Within PBEsol, an anatase-based superlattice with TiO<sub>2</sub> and ZrO<sub>2</sub> layers parallel to the (100) plane (3 and 1 cation planes in turn, stress-free, space group P21/m, the ideal anatase cell's axes, single domain at 0 K and fixed strain) (remark: the same calculation in r2SCAN+rVV10 missed its lab check) is found to have a minimum principal static relative permittivity of 25.4, a middle eigenvalue of ε<sub>static</sub> of 68.2 and a maximum static dielectric eigenvalue ε<sub>max</sub> of 79.9. rutile-phase TiO<sub>2</sub> doped substitutionally with 1 Pb in place of Ti and interstitially with 2 H per 16 formula units (most stable configuration found, fully relaxed cell, P1 symmetry, parent rutile axes a ≤ b, monodomain response at 0 K and fixed strain) was studied in PBEsol (remark: the same calculation in r2SCAN+rVV10 missed its lab check; the rutile cell can't hold a distortion that may lower it; the cell is polar, so this may be a frozen ferroelectric's response; the gap is narrow, which makes responses unsure; undoped rutile TiO2 comes out much too soft), where its minimum principal static relative permittivity equals 119, its middle eigenvalue of ε<sub>static</sub> equals 126 and its maximum static dielectric eigenvalue ε<sub>max</sub> equals 216.